Calculated properties

| Formula | Symmetry | System | Theory | IE (semilocal DFT) [eV] | Electron affinity χ from a semilocal functional [eV] | measured |
|---|---|---|---|---|---|---|
| MgNiO3 | P-31c | (0001)-oriented surface | r2SCAN+rVV10 | 8.09 | 6.78 | - |
| Ba2BeSiO2N2 | C2 | (100)-oriented surface | r2SCAN+rVV10 | 1.78 | -1.56 | - |
| Ni2V4MoO15 | C2/m | (001)-oriented surface | r2SCAN+rVV10 | 6.57 | 4.75 | - |
| chalcopyrite cadmium silicon diarsenide | - | (110)-oriented surface, against: TiO2 | r2SCAN+rVV10 | 5.15 | 4.00 | CdSiAs2 (chalcopyrite, I-42d): electron affinity = 3.85 eV |